Computed values

1. Ti4ZnInC2 (space group No. 187): SCAN energy of formation -0.73 eV/atom
2. MgCd4ZnTe6 (space group No. 156): r2SCAN meta-GGA lowest optical phonon at the zone centre (negative if imaginary) 19.46 cm⁻¹, mean lattice thermal conductivity at 300 K 3.818 W/(m K), lattice thermal conductivity across the c axis at 300 K 4.175 W/(m K), mean lattice thermal conductivity at 300 K with a single isotope of each element 3.887 W/(m K)
3. Ba2Ga2AlSi (space group No. 115): r2SCAN meta-GGA volume 27.9 Å³/atom
4. SrCa3Cu (space group No. 221), on the lattice of SrCa3Pt: HSE06 hybrid DFT theoretical band gap 0.00 eV
5. SnSi5 (space group No. 119): PET-OMAD-S (machine-learned potential) lowest optical phonon at the zone centre (negative if imaginary) 75.57 cm⁻¹
6. CdZn3W4O16 (space group No. 3): DFT (PBEsol) volume 11.3 Å³/atom
7. Au7Sn (space group No. 225): HSE12s theoretical band gap 0.00 eV
8. hexagonal Ni3In: HSE06 hybrid DFT net moment 0.39 μB/atom